Within MACE-MPA-0 (machine-learned potential), Zn3HgS2Se2 (space group R3m) (+2% biaxial strain in the (0001) plane, other dimensions held) is found to have a total energy per atom referenced to zero strain of 6.603 meV per atom and a half-trace of the in-plane stress tensor (compression negative) of 2.151 GPa.
Li5NBr2 (space group Immm) (+3% biaxial strain in the (001) plane) was studied in DFT-r2SCAN, where its total energy per atom referenced to zero strain equals 6.645 meV per atom and its half-trace of the in-plane stress tensor (compression negative) equals 2.180 GPa.
Within SevenNet-l3i5 (machine-learned potential), delafossite silver aluminium oxide (space group R-3m) (-1.5% uniaxial strain along [11-20]) is found to have a total energy per atom referenced to zero strain of 2.018 meV per atom and a uniaxial stress σ (positive in tension) of -3.836 GPa.
B2S2O9 (space group C2) (+1.5% biaxial strain in the (001) plane) was studied in SevenNet-0+D3(BJ) (machine-learned potential), where its total energy per atom referenced to zero strain equals 2.177 meV per atom and its half-trace of the in-plane stress tensor (compression negative) equals 2.091 GPa.
Ru3IrZr2 (space group R-3m) (+1.5% biaxial strain in the (0001) plane, other dimensions held) was studied in rMS-RPBEl, where its total energy per atom referenced to zero strain equals 11.86 meV per atom and its half-trace of the in-plane stress tensor (compression negative) equals 7.641 GPa.
InAlAgLiS4 (space group I-4) (+1.5% shear strain between [001] and [100]) was studied in DFT-r2SCAN, where its total energy per atom referenced to zero strain equals 0.438 meV per atom and its shearing stress equals 0.426 GPa.
Cd2SeTe (space group P3m1) (+3% biaxial strain in the (11-20) plane) was studied in PET-OMAD-S (machine-learned potential), where its total energy per atom referenced to zero strain equals 11.29 meV per atom and its half-trace of the in-plane stress tensor (compression negative) equals 1.949 GPa.
Within rVV10, W2S3Se (space group R3m) (-1.2% biaxial strain in the (0001) plane) is found to have a total energy per atom referenced to zero strain of 4.502 meV per atom and a half-trace of the in-plane stress tensor (compression negative) of -3.178 GPa.
RbCaH3 (space group Pm-3m) (+2.4% biaxial strain in the (001) plane, other dimensions held) was studied in DFT-r2SCAN, where its total energy per atom referenced to zero strain equals 3.708 meV per atom and its half-trace of the in-plane stress tensor (compression negative) equals 1.418 GPa.
Within DFT-PBEsol, Ga6AlInAs7Sb (space group Cm) (-1% uniaxial strain along [001]) is found to have a total energy per atom referenced to zero strain of 0.780 meV per atom and a uniaxial stress σ (positive in tension) of -0.994 GPa.
Within PET-MAD-S 1.6+D3(BJ) (machine-learned potential), Cd2Mg3S3Se2 (space group Imm2) (+0.8% biaxial strain in the (010) plane) is found to have a total energy per atom referenced to zero strain of 0.899 meV per atom and a half-trace of the in-plane stress tensor (compression negative) of 0.718 GPa.
Within DFT-r2SCAN, ilmenite-type zinc metagermanate (+1.5% shear strain between [0001] and [1-100]) is found to have a total energy per atom referenced to zero strain of 0.218 meV per atom and a shearing stress of 0.440 GPa.